DFT results

- amorphous In-Ga-Zn-O (In:Ga:Zn = 2:1:3), O atom (bonded to 1 In, 1 Ga and 1 Zn; 3.79 Å from the defect) (the higher in shift of 2 such) at interstitial H (charge +1; as a hydroxyl; nearest metals Zn at 2.5 Å, Zn at 2.5 Å, Zn at 2.6 Å, In at 2.7 Å and In at 3.2 Å): r2SCAN (remark: not checked against measurements; a learned potential made the glass; includes a lasting rearrangement of the glass; without the cell's charged background, about 0.2 eV higher per unit of positive charge; with the core hole its sign may differ) O 1s BE shift (initial state only) vs. mean O BE of the defect-free film 0.09 eV, initial-state O 1s core-level binding energy shift relative to the same atom in the defect-free structure 0.04 eV
- amorphous In-Ga-Zn-O (In:Ga:Zn = 1:4:1), O atom (bonded to 2 Ga and 1 Zn; 3.44 Å from the defect) at interstitial H (charge -1; as a hydroxyl; nearest metals Ga at 2.4 Å, Zn at 2.4 Å, Ga at 2.5 Å, Ga at 2.5 Å and In at 2.8 Å): r2SCAN (remark: not checked against measurements; a learned potential made the glass; metals trap two of the electrons, and in HSE06 such forms are almost never as stable as charge +1; without the cell's charged background, about 0.2 eV higher per unit of positive charge; with the core hole its sign may differ) O 1s BE shift (initial state only) vs. mean O BE of the defect-free film 0.11 eV, initial-state O 1s core-level binding energy shift relative to the same atom in the defect-free structure -0.08 eV
- a-InGaZnO4 model prepared by cooling at 270 K/ps, O atom (bonded to 2 In, 1 Ga and 1 Zn; 3.76 Å from the defect) at an O vacancy with one H 2.1 Å away (charge -1; as H on metal; the missing O was bonded to 1 Ga and 3 Zn; the metals nearest to the vacant site are Ga at 1.7 Å, Zn at 1.8 Å, Zn at 2.0 Å, Zn at 2.6 Å and Zn at 2.7 Å): r2SCAN (remark: not checked against measurements; a learned potential made the glass; it may ionize in a larger cell; metals trap two of the electrons, and in HSE06 such forms are almost never as stable as charge +1; includes a lasting rearrangement of the glass; without the cell's charged background, about 0.2 eV higher per unit of positive charge; with the core hole its sign may differ) O 1s BE shift (initial state only) vs. mean O BE of the defect-free film -0.28 eV, initial-state O 1s core-level binding energy shift relative to the same atom in the defect-free structure -0.11 eV
- amorphous indium-gallium oxide (1:2 In:Ga), O atom (bonded to 3 In and 1 Ga; 3.11 Å from the defect) at interstitial H (charge +1; as a hydroxyl; nearest metals Ga at 2.5 Å, In at 2.6 Å, Ga at 2.6 Å, In at 2.7 Å and In at 2.9 Å): r2SCAN (remark: not checked against measurements; a learned potential made the glass; without the cell's charged background, about 0.2 eV higher per unit of positive charge; with the core hole its sign may differ) O 1s BE shift (initial state only) vs. mean O BE of the defect-free film -0.15 eV, initial-state O 1s core-level binding energy shift relative to the same atom in the defect-free structure 0.00 eV
- amorphous In-Ga-Zn-O (In:Ga:Zn = 3:1:2), O atom (bonded to 3 In and 1 Zn; 2.86 Å from the defect) at interstitial H (charge -1; as H on metal; nearest metals In at 1.8 Å, Zn at 2.0 Å, Ga at 2.7 Å, In at 2.8 Å and Zn at 2.9 Å): r2SCAN (remark: not checked against measurements; a learned potential made the glass; usually not the lowest form at this charge; includes a lasting rearrangement of the glass; without the cell's charged background, about 0.2 eV higher per unit of positive charge; with the core hole its sign may differ) O 1s BE shift (initial state only) vs. mean O BE of the defect-free film 0.07 eV, initial-state O 1s core-level binding energy shift relative to the same atom in the defect-free structure 0.07 eV
- amorphous In-Zn oxide (In:Zn = 5:1), O atom (bonded to 3 In and 1 Zn; 3.88 Å from the defect) at an O vacancy holding two H (charge 0; as two H on metals; the missing O was bonded to 2 In and 1 Zn; nearest metals Zn at 1.9 Å, In at 2.2 Å, In at 2.4 Å, Zn at 3.2 Å and In at 3.4 Å): r2SCAN (remark: not checked against measurements; a learned potential made the glass; the structure isn't a minimum in HSE06; with the core hole its sign may differ) O 1s BE shift (initial state only) vs. mean O BE of the defect-free film -0.02 eV, initial-state O 1s core-level binding energy shift relative to the same atom in the defect-free structure -0.03 eV
- amorphous gallium-zinc oxide (2:1 Ga:Zn), O atom (of a hydroxyl; neighbours Ga at 2.00 Å (which has 5 O), Ga at 2.14 Å (5 O), Zn at 2.15 Å (4 O); H at 0.976 Å; 0.98 Å from the defect) at interstitial H (charge -1; as a hydroxyl; nearest metals Ga at 2.5 Å, Zn at 2.6 Å, Ga at 2.7 Å, Zn at 2.7 Å and Zn at 2.9 Å): r2SCAN (remark: not checked against measurements; a learned potential made the glass; metals trap two of the electrons; includes a lasting rearrangement of the glass; without the cell's charged background, about 0.2 eV higher per unit of positive charge; with the core hole its sign may differ) O 1s BE shift (initial state only) vs. mean O BE of the defect-free film -0.04 eV, initial-state O 1s core-level binding energy shift relative to the same atom in the defect-free structure 0.47 eV
- amorphous In-Ga-Zn-O (In:Ga:Zn = 3:2:1), O atom (bonded to 3 In and 1 Ga; 3.39 Å from the defect) at an O vacancy holding one H (charge -1; as H on metal; the missing O was bonded to 2 In and 2 Ga; nearest metals Ga at 1.6 Å, In at 2.1 Å, Ga at 2.2 Å, In at 2.8 Å and Zn at 3.4 Å): r2SCAN (remark: not checked against measurements; a learned potential made the glass; it may ionize in a larger cell; metals trap two of the electrons, and in HSE06 such forms are almost never as stable as charge +1; without the cell's charged background, about 0.2 eV higher per unit of positive charge; with the core hole its sign may differ) O 1s BE shift (initial state only) vs. mean O BE of the defect-free film 0.30 eV, initial-state O 1s core-level binding energy shift relative to the same atom in the defect-free structure 0.07 eV